Computed values

Crystal; Case; Theory; Remark; Result
gallium zinc oxide (amorphous, 5 Ga per 1 Zn); "Zn atom (bonded to 4 O; 2.38 Å from the defect) at an O vacancy (charge +2; the missing O was bonded to 2 Ga and 1 Zn; nearest metals Ga at 2.0 Å, Zn at 2.4 Å, Ga at 2.9 Å, Ga at 3.0 Å and Ga at 3.1 Å)"; r2SCAN; "such values missed their lab check; a learned potential made the glass; includes a lasting rearrangement of the glass"; "electric quadrupole interaction constant C_Q(⁶⁷Zn) 32.6 MHz; quadrupolar asymmetry parameter ηQ 0.28"
amorphous InGaZnO4; "Zn atom (bonded to 4 O; 3.05 Å from the defect) at an O vacancy holding one H (charge -1; as H on metal; the missing O was bonded to 2 In and 1 Zn; nearest metals In at 2.0 Å, In at 2.1 Å, Zn at 2.4 Å, Ga at 2.8 Å and Ga at 2.9 Å)"; LAK on r2SCAN geometries; "such values missed their lab check; a learned potential made the glass; metals trap two of the electrons, and in HSE06 such forms are almost never as stable as charge +1"; electric quadrupole interaction constant C_Q(⁶⁷Zn) 20.5 MHz
amorphous In-Ga-Zn oxide (In:Ga:Zn = 3:1:2); "Zn atom (bonded to 4 O; 3.20 Å from the defect) at interstitial H (charge -1; as a hydroxyl; nearest metals Ga at 2.5 Å, In at 2.8 Å, Zn at 2.8 Å, Zn at 3.2 Å and Ga at 3.3 Å)"; HSE06 on r2SCAN geometries; "such values missed their lab check; a learned potential made the glass; it may ionize in a larger cell; metals trap two of the electrons, and in HSE06 such forms are almost never as stable as charge +1"; electric quadrupole interaction constant C_Q(⁶⁷Zn) 11.9 MHz
gallium zinc oxide (amorphous, 1 Ga per 1 Zn); "Zn atom (bonded to 4 O; 3.67 Å from the defect) at an O vacancy holding one H (charge -1; as H on metal; the missing O was bonded to 1 Ga and 3 Zn; nearest metals Ga at 1.5 Å, Zn at 1.7 Å, Zn at 1.8 Å, Zn at 2.0 Å and Ga at 3.3 Å)"; LAK on r2SCAN geometries; "such values missed their lab check; a learned potential made the glass; metals trap two of the electrons, and in HSE06 such forms are almost never as stable as charge +1; the sign means little, as η is near 1"; electric quadrupole interaction constant C_Q(⁶⁷Zn) -20.9 MHz
In-Ga-Zn oxide (amorphous, 5:1:6 metal atomic ratio); Zn atom (bonded to 4 O at 1.97 to 2.05 Å) (the higher in coupling of 2 such), quenched structure 1, no defects; r2SCAN; "such values missed their lab check; a learned potential made the glass"; "electric quadrupole interaction constant C_Q(⁶⁷Zn) 12.7 MHz; quadrupolar asymmetry parameter ηQ 0.88"
indium zinc oxide (amorphous, 5 In per 1 Zn); "Zn atom (neighbours O at 1.82, 1.91, 1.99 and 2.25 Å; nearest metal Zn at 2.88 Å; 2.77 Å from the defect) at interstitial H (charge +1; as a hydroxyl; nearest metals Zn at 2.6 Å, In at 2.7 Å, Zn at 2.8 Å, In at 2.9 Å and In at 3.2 Å)"; HSE06 on r2SCAN geometries; "such values missed their lab check; a learned potential made the glass"; "electric quadrupole interaction constant C_Q(⁶⁷Zn) -40.7 MHz; quadrupolar asymmetry parameter ηQ 0.80"
In-Ga-Zn oxide (amorphous, 2:2:1 metal atomic ratio); Zn atom (bonded to 5 O at 1.99 to 2.43 Å), quenched structure 6, no defects; r2SCAN with semicore states; "such values missed their lab check; a learned potential made the glass"; electric quadrupole interaction constant C_Q(⁶⁷Zn) -21.5 MHz
In-Ga-Zn oxide (amorphous, 4:2:3 metal atomic ratio); Zn atom (bonded to 4 O at 1.91 to 2.06 Å), quenched structure 2, no defects; r2SCAN; "such values missed their lab check; a learned potential made the glass"; "electric quadrupole interaction constant C_Q(⁶⁷Zn) 25.2 MHz; quadrupolar asymmetry parameter ηQ 0.34"